crystal & case & method & remark & result \\
\hline
amorphous In-Ga-Zn oxide (In:Ga:Zn = 4:1:1) & In atom (bonded to 5 O; 3.19 Å from the defect) at an O vacancy (charge 0; the missing O was bonded to 2 In and 1 Ga; nearest metals In at 1.6 Å, In at 1.8 Å, Ga at 2.8 Å, In at 3.2 Å and In at 3.9 Å) & LAK on r2SCAN geometries & such values missed their lab check, which had only other elements; a learned potential made the glass; includes a lasting rearrangement of the glass & quadrupole coupling C_Q of ¹¹⁵In 158 MHz \\
am-InGaZnO₄ & In atom (bonded to 6 O; to 5 O without the defect; 2.60 Å from the defect) at interstitial H (charge +1; as a hydroxyl; nearest metals Zn at 2.5 Å, Ga at 2.5 Å, In at 2.6 Å, Zn at 2.6 Å and In at 2.9 Å) & r²SCAN & such values missed their lab check, which had only other elements; a learned potential made the glass; includes a lasting rearrangement of the glass & quadrupole coupling C_Q of ¹¹⁵In 364 MHz; field-gradient asymmetry η 0.42 \\
amorphous In-Ga-Zn oxide (In:Ga:Zn = 3:2:1) & In atom (bonded to 6 O; 3.27 Å from the defect) at interstitial H (charge -1; as H on metal; nearest metals Ga at 1.8 Å, In at 2.0 Å, Zn at 2.4 Å, In at 2.5 Å and Ga at 2.8 Å) & r²SCAN & such values missed their lab check, which had only other elements; a learned potential made the glass; usually not the lowest form at this charge; includes a lasting rearrangement of the glass & quadrupole coupling C_Q of ¹¹⁵In 261 MHz; field-gradient asymmetry η 0.29 \\
amorphous indium gallium oxide with an atomic In:Ga ratio of 3:1 & In atom (bonded to 5 O; to 6 O without the defect; 2.69 Å from the defect) at an O vacancy holding two H (charge +2; as one H on metal and a hydroxyl; the missing O was bonded to 2 In and 2 Ga; nearest metals Ga at 2.0 Å, In at 2.2 Å, Ga at 2.2 Å, In at 2.7 Å and Ga at 3.4 Å) & r²SCAN & such values missed their lab check, which had only other elements; a learned potential made the glass; the sign means little, as η is near 1 & quadrupole coupling C_Q of ¹¹⁵In 259 MHz; field-gradient asymmetry η 0.91 \\
amorphous InGaZnO_x (In/Ga/Zn molar ratio 3/1/1) & In atom (bonded to 5 O; 3.86 Å from the defect) at an O vacancy holding two H (charge +2; as one H on metal and a hydroxyl; the missing O was bonded to 3 In; nearest metals In at 1.8 Å, In at 2.5 Å, In at 2.7 Å, Zn at 3.3 Å and In at 3.5 Å) & r²SCAN & such values missed their lab check, which had only other elements; a learned potential made the glass; the sign means little, as η is near 1 & quadrupole coupling C_Q of ¹¹⁵In 95 MHz; field-gradient asymmetry η 0.91 \\
amorphous In-Ga-Zn oxide (In:Ga:Zn = 10:1:1) & In atom (bonded to 6 O; to 7 O without the defect; 2.31 Å from the defect) at an O vacancy (charge +2; the missing O was bonded to 3 In and 1 Zn; nearest metals Zn at 2.1 Å, In at 2.2 Å, In at 2.3 Å, In at 2.3 Å and Ga at 3.4 Å) & r²SCAN & such values missed their lab check, which had only other elements; a learned potential made the glass & quadrupole coupling C_Q of ¹¹⁵In 112 MHz; field-gradient asymmetry η 0.79 \\
amorphous In-Ga-Zn oxide (In:Ga:Zn = 5:1:3) & In atom (bonded to 6 O; 2.97 Å from the defect) at an O vacancy holding one H (charge -1; as H on metal; the missing O was bonded to 2 In, 1 Ga and 1 Zn; nearest metals Ga at 2.0 Å, In at 2.2 Å, In at 2.2 Å, Zn at 2.3 Å and In at 3.4 Å) & LAK on r2SCAN geometries & such values missed their lab check, which had only other elements; a learned potential made the glass; it may ionize in a larger cell; metals trap two of the electrons, and in HSE06 such forms are almost never as stable as charge +1 & quadrupole coupling C_Q of ¹¹⁵In 127 MHz \\
amorphous InGaZnO_x (In/Ga/Zn molar ratio 3/1/2) & In atom (bonded to 6 O; 2.68 Å from the defect) at interstitial H (charge -1; as a hydroxyl; nearest metals Ga at 2.3 Å, In at 2.7 Å, In at 2.7 Å, Zn at 3.1 Å and In at 3.2 Å) & r²SCAN & such values missed their lab check, which had only other elements; a learned potential made the glass; metals trap two of the electrons, and in HSE06 such forms are almost never as stable as charge +1; includes a lasting rearrangement of the glass & quadrupole coupling C_Q of ¹¹⁵In 178 MHz; field-gradient asymmetry η 0.65 \\
amorphous indium zinc oxide with an atomic In:Zn ratio of 1:1 & In atom (bonded to 6 O; 3.96 Å from the defect) at an O vacancy holding one H (charge +1; as H on metal; the missing O was bonded to 1 In and 3 Zn; nearest metals Zn at 1.9 Å, In at 1.9 Å, Zn at 2.1 Å, Zn at 2.6 Å and Zn at 3.3 Å) & HSE06 on r2SCAN geometries & such values missed their lab check, which had only other elements; a learned potential made the glass & quadrupole coupling C_Q of ¹¹⁵In -174 MHz \\
amorphous In-Ga-Zn oxide (In:Ga:Zn = 1:3:2) & In atom (with a share of the trapped electrons; neighbours O at 2.11, 2.19 and 2.33 Å; nearest metal Ga at 2.99 Å; 2.05 Å from the defect) at an O vacancy holding one H (charge -1; as H on metal; the missing O was bonded to 2 In and 1 Ga; nearest metals Ga at 1.8 Å, In at 1.8 Å, In at 2.0 Å, Ga at 3.2 Å and Ga at 3.2 Å) & HSE06 on r2SCAN geometries & such values missed their lab check, which had only other elements; a learned potential made the glass; it may ionize in a larger cell; metals trap two of the electrons, and in HSE06 such forms are almost never as stable as charge +1 & quadrupole coupling C_Q of ¹¹⁵In -363 MHz; field-gradient asymmetry η 0.44 \\
amorphous InGaZnO_x (In/Ga/Zn molar ratio 2/2/1) & In atom (bonded to 5 O; 2.67 Å from the defect) at interstitial H (charge +1; as a hydroxyl; nearest metals Zn at 2.4 Å, Zn at 2.6 Å, In at 2.7 Å, In at 2.7 Å and In at 2.8 Å) & r²SCAN & such values missed their lab check, which had only other elements; a learned potential made the glass & quadrupole coupling C_Q of ¹¹⁵In -193 MHz; field-gradient asymmetry η 0.75 \\
am-In₂O₃ & In atom (bonded to 5 O; 3.52 Å from the defect) at an O vacancy (charge +2; the missing O was bonded to 4 In; nearest metals In at 2.1 Å, In at 2.2 Å, In at 2.3 Å, In at 2.7 Å and In at 3.5 Å) & r²SCAN & such values missed their lab check, which had only other elements; a learned potential made the glass; the structure isn't a minimum in HSE06; includes a lasting rearrangement of the glass & quadrupole coupling C_Q of ¹¹⁵In 199 MHz; field-gradient asymmetry η 0.61 \\
amorphous InGaZnO_x (In/Ga/Zn molar ratio 2/1/3) & In atom (bonded to 5 O; 3.82 Å from the defect) at interstitial H (charge +1; as a hydroxyl; nearest metals Zn at 2.4 Å, Zn at 2.4 Å, In at 2.7 Å, In at 2.8 Å and In at 2.8 Å) & r²SCAN & such values missed their lab check, which had only other elements; a learned potential made the glass & quadrupole coupling C_Q of ¹¹⁵In -310 MHz; field-gradient asymmetry η 0.11 \\
amorphous InGaZnO_x (In/Ga/Zn molar ratio 4/2/3) & In atom (with a share of the trapped electrons; neighbours O at 2.18, 2.21 and 2.21 Å; nearest metal Zn at 2.65 Å; 3.98 Å from the defect) at an O vacancy holding one H (charge -1; as H on metal; the missing O was bonded to 2 In and 2 Zn; nearest metals Zn at 1.8 Å, Zn at 1.9 Å, In at 2.1 Å, In at 2.5 Å and Zn at 3.6 Å) & r²SCAN & such values missed their lab check, which had only other elements; a learned potential made the glass; it may ionize in a larger cell; metals trap two of the electrons, and in HSE06 such forms are almost never as stable as charge +1; the sign means little, as η is near 1 & quadrupole coupling C_Q of ¹¹⁵In 303 MHz; field-gradient asymmetry η 0.86 \\
amorphous In-Ga-Zn oxide (In:Ga:Zn = 2:1:1) & In atom (bonded to 6 O; 3.97 Å from the defect) at interstitial H (charge -1; as H on metal; nearest metals Zn at 1.6 Å, In at 2.0 Å, In at 2.4 Å, Zn at 2.8 Å and Ga at 3.7 Å) & r²SCAN & such values missed their lab check, which had only other elements; a learned potential made the glass; usually not the lowest form at this charge; includes a lasting rearrangement of the glass & quadrupole coupling C_Q of ¹¹⁵In -81 MHz; field-gradient asymmetry η 0.38 \\
amorphous indium zinc oxide with an atomic In:Zn ratio of 1:5 & In atom (neighbours O at 2.04, 2.10, 2.17 and 2.33 Å; H at 1.80 and 2.35 Å; nearest metal Zn at 2.98 Å; 1.8 Å from the defect) at an O vacancy holding two H (charge 0; as two H on metals; the missing O was bonded to 3 In; nearest metals In at 2.0 Å, In at 2.3 Å, In at 2.8 Å, Zn at 3.5 Å and Zn at 3.6 Å) & r²SCAN & such values missed their lab check, which had only other elements; a learned potential made the glass & quadrupole coupling C_Q of ¹¹⁵In 376 MHz; field-gradient asymmetry η 0.36 \\